[B3LYP-D4/C-PCM with 12 explicit outer waters] [Fe(NH3)(OH)(H2O)4]²⁺ in aqueous solution, octahedral, sextet: average Fe–N(NH₃) bond distance = 2.134 Å, d_avg(Fe–OH) = 1.882 Å, average Fe–Ow bond distance = 2.110 Å, number of H-bonds donated to outer-shell waters = 11, total number of HBs accepted from the outer solvating waters = 3
[B3LYP-D4/C-PCM with 12 explicit outer waters] [Fe(NH3)5(H2O)]³⁺ in aqueous solution, octahedral, doublet: average Fe–N(NH₃) bond distance = 2.001 Å, average Fe–Ow bond distance = 1.964 Å, number of H-bonds donated to outer-shell waters = 10, total number of HBs accepted from the outer solvating waters = 0.00